Computed values

crystal & symmetry & system & functional & remark & result \\
\hline
the gas-phase reaction Si(OEt)4 + NH3 → Si(NH2)(OEt)3 + EtOH & - & - & ωB97M(2)//PBE0-D3(BJ) & not checked against measurements; the barrier from the reactants' complex may be much higher & enthalpy of activation at 298 K (one step, relative to separated reactants) 120.7 kJ mol⁻¹ \\
the reaction AlCl2* → AlCl* + Cl* on W(110) & - & - & rev-vdW-DF2 & this method puts whole depositions too far uphill; a pose with a barely broken bond is lower & ΔE of reaction with adsorbates at infinite separation -0.63 eV \\
gas-phase ion-pair formation e⁻ + MoCl2(NMe2) → MoCl2⁻ + NMe2⁺ + e⁻ & - & - & B2GP-PLYP-D3(BJ)//ωB97X-D3(BJ) & not checked against measurements; a ground state's spin is unsure; the ion is taken intact, though it has a lower isomer & thermochemical threshold E_th(0 K) 10.00 eV \\
diamond-cubic Ge & - & V_Ge-V_Ge pair, at the measured lattice, charge -2, spin 1, about C2h symmetry, nucleus: Ge with 4 Ge at 2.45 to 2.49 Å, 4.41 Å from the atom with the most spin, mean of 2 alike & PBEsol on HSE06 geometries & the ground state is unsure; probably depends on the cell's size & Voronoi spin population of the atom 0.009 electrons \\
fragmentation of adsorbed CH₂CH into CH₂ and CH adspecies on Si-terminated TiSi₂(111), Strukturbericht C54 & - & - & harmonic transition-state theory on optB88-vdW//rev-vdW-DF2 & the same calculation in rev-vdW-DF2 missed its lab check on barriers & 200 °C forward rate constant, log10(k/s⁻¹) 2.4; 300 °C forward rate constant, log10(k/s⁻¹) 4.3; 400 °C forward rate constant, log10(k/s⁻¹) 5.6; log10 of the backward rate constant in site⁻¹ s⁻¹ at 300 °C and unit coverages 5.7 \\
wurtzite-structure AlN containing 4.17 at.% magnesium and 4.17 at.% zirconium relative to total cations & - & cell relaxed to zero stress, single Al₄₄Mg₂Zr₂N₄₈ SQS, lowest-energy polarization inversion path found with no imposed uniformity, 48 f.u. & HSE06 on r2SCAN+rVV10 geometries & not checked against measurements & ferroelectric switching barrier 83.0 meV per formula unit \\
ZrSiO₄ & I4₁/amd & Au_Si, chemical potentials referenced to the elemental phases & rev-vdW-DF2 with HSE06 band edges & not converged with the cell's size; not checked against measurements & formation energy ΔE_f with the Fermi level at the center of the bandgap 11.24 eV; q minimizing the formation energy E_f(q) at E_F = E_g/2 above the VBM -1 e \\
interstitial Pb atom in fluorinated silicate glass (SiOF) containing 7% F & - & q = 0, ensemble mean over amorphous models, lowest-energy site in each & r2SCAN & this method missed its lab check; the glass is a bond-switching model & distance from Pb to its nearest neighbor 2.91 angstrom \\
bixbyite In₂O₃ & - & Asᵢ, net charge +3 e & r2SCAN & rough, as an atom is too loosely held to be harmonic & on-site spring constant k_min of arsenic in the most compliant direction 24.2 eV/Å²; on-site IFC of As (intermediate axis) 24.2 eV/Å²; As self-force constant along the stiffest principal axis 28.5 eV/Å² \\
O adatom overlayer on Rh(111) & - & 1.01 nm² of surface per periodic cell & rev-vdW-DF2 & - & Φ at 13.9 adsorbates per nm² 6.72 eV; mean Bader charge per adsorbate at 13.9 per nm² -0.66 e; Φ at 15.9 adsorbates per nm² 6.72 eV; mean Bader charge per adsorbate at 15.9 per nm² -0.65 e \\
wurtzite ZnO & - & C_O, charge 0, spin 1, about C1 symmetry, nucleus: O with 4 Zn at 1.98 to 2.01 Å, 3.15 Å from the atom with the most spin & HSE06 & - & ¹⁷O isotropic hyperfine coupling constant -12.5 MHz; anisotropic ¹⁷O hyperfine coupling constant b (A∥ = a + 2b) -3.99 MHz; Voronoi spin population of the atom 0.047 electrons; N_s↑ − N_s↓ in the atom's PAW sphere 0.003 electrons; p-projected spin magnetization within the atom's PAW sphere 0.040 electrons \\
gaseous GeCl2(NEt2) & - & name: dichloro(diethylamido)germanium & ωB97M-V//ωB97X-D3(BJ) & not checked against measurements; spin-contaminated & vertical ionisation energy (VIE) 8.10 eV \\
O-vacancy defect in a-In-Ga-Zn-O of metal composition In:Ga:Zn = 1:3:2 (atomic) & - & structure 6, 168 atoms per cell & HISS & a learned potential made the glass; not checked against measurements & depth of the thermodynamic transition level ε(+2/0) below the CBM, using the most stable site for each charge 0.40 eV \\
Ta2Si & I4/mcm & randomly placed Si atoms on Ta sites, 6.2 per 100 lattice sites, or 9% of the Ta sites, atoms at rest, averaged over directions & LDA + Kubo-Greenwood on PBEsol geometries & not checked against measurements; spin-orbit coupling, which is left out, would probably raise it & ρ_res 116 μΩ·cm; residual electrical resistivity normalized by defect concentration 19 μΩ cm per % of sites \\
amorphous porous organosilicate (SiCOH) with a 2:3 molar ratio of methyl groups to silicon (Si₂₇C₁₈O₄₅H₅₄ structural model) & - & reaction Si-O + HBr → Si-Br + H-O of one molecule with one Si-O bond, initial state with the molecule beside one typical 1.62 Å bond, which joins the target Si (neighbors: 3 O, 1 C) to the leaving O (neighbors: 2 Si, bond angle 141°) & r2SCAN+rVV10 & the glass is a bond-switching model & distance between the attacked Si and the leaving O 1.64 angstrom; Si···Br separation of the attacked centre and the guest molecule's Br 4.29 angstrom; d(Br_molecule–H_transferred) 1.44 angstrom; distance between the leaving O and the transferred H 1.97 angstrom \\
the reaction H2* + Br* → HBr* + H* on Al-terminated Al3Ti(110) & - & - & harmonic transition-state theory on r2SCAN+rVV10//rev-vdW-DF2 & the same calculation in rev-vdW-DF2 missed its lab check on barriers; DFT didn't follow the whole path & common logarithm of the rate constant of the forward reaction in s⁻¹ per site, at 200 °C and unit coverages -3.9; common logarithm of the rate constant of the forward reaction in s⁻¹ per site, at 300 °C and unit coverages -1.6; common logarithm of the rate constant of the forward reaction in s⁻¹ per site, at 400 °C and unit coverages 0.0; log10 of the backward rate constant in site⁻¹ s⁻¹ at 300 °C and unit coverages 11.4 \\
bare monoclinic HfO2(-111) & - & ordered monolayer of the sulfonic acid C12H26O3S (R-SO3H → RSO3* + H*, R = dodecyl, H* on a surface anion) & optB88-vdW on rev-vdW-DF2 geometries & this kind of calculation missed its lab check & surface coverage giving the lowest energy per molecule, out of 2.29 and 4.58 2.29 molecules/nm² \\
surface reaction Ta(CH₃)(NH)Cl₂(ads) + H(ads) → Ta(NH)Cl₂(ads) + CH₄(ads) on N-terminated ε-TaN(10-11) & - & - & r2SCAN+rVV10//rev-vdW-DF2 & the same calculation in rev-vdW-DF2 missed its lab check; the barrier may be far too high, as the path may not begin at the reactant's lowest pose & transition-state energy relative to the separately adsorbed reactants 1.57 eV \\
Al_i in amorphous SnO₂ & - & charge q = +3, E_F − E_VBM = E_g/2, mean of the per-cell minimum-energy sites & HSE06 on r2SCAN geometries & not checked against measurements; a learned potential made the glass & solution energy referenced to the isolated Al atom -12.26 eV \\
SiO₂ layer on Si(001) (model no. 2) & - & Si dangling bond (backed by three Si, a centre of the Pb family) near the interface, 1.2 Å into the Si from interface 2, total charge 0, reaction: Si-H + H2O → Si-OH + H2 & HISS & one path at one site in one model; not checked against measurements & energy change of the reaction (products minus reactants) -0.24 eV \\
reactant complex of the gas-phase oxidative addition Ir(MeCp) + CH3OH → IrH(CH3O)(MeCp) & - & 2S+1 = 3 & r2SCAN-D4//ωB97X-D3(BJ) & not checked against measurements; strong spin-orbit coupling is left out & H(298 K) − ΣH(free reactants, 298 K) -103.4 kJ mol⁻¹ \\
amorphous TiO₂ with 4.1 OH/nm² & - & reaction O-[C6H11]* + MoCl5 → O-MoCl4* + [C6H11]Cl at a full inhibitor layer of 3-hexyne (bound by hexyne + H* → C6H11*; 2.7 per nm²), less one molecule per cell,, cell footprint 1.46 nm² & HSE06-D3(BJ)//r2SCAN+rVV10 & not checked against measurements; one patch of a glass that a learned potential made & ΔE, separated reactants → adsorbed products -1.82 eV \\
amorphous Al₂O₃ with 7.2 OH/nm² & - & full inhibitor layer of (tert-butyl)(dimethylamino)dimethylsilane (bound by SiMe2(tBu)(NMe2) + H* → SiC6H15* + C2H7N), 1.11 nm² supercell, coverage of 1.8 molecules/nm² & ωB97M-V//r2SCAN+rVV10 & r2SCAN+rVV10 missed its lab check on layers' densities and losses; one patch of a glass that a learned potential made; the slab has a lower form; this layer may not form & reaction energy per molecule, averaged over the layer -1.30 eV; ΔE_r of re-attaching the weakest-held molecule -1.29 eV \\
pristine TiN(100) & - & (1-ethyl-1,4-cyclohexadiene)(ethylbenzene)ruthenium adsorbed on a full inhibitor layer of acetic acid (bound by AcOH → C2H3O2* + ½ H2; 5.6 per nm²), 1.78 nm² surface unit cell, gas-phase pressure of 10 Pa & transition-state theory on optB88-vdW//r2SCAN+rVV10 & not checked against measurements; its electronic state is in doubt; with estimated vibrations & log10 of the equilibrium fractional coverage by the intact molecule at 250 °C, ignoring reactions -8.8 \\